First-principles data

rVV10 run on C34H44 (P-1) (remark: doubtful: the cell isn't fully relaxed) finished: computed smallest direct gap = 1.458 eV
vdW-DF2 run on MgLa2O4 (Cmce) finished: computed smallest direct gap = 3.276 eV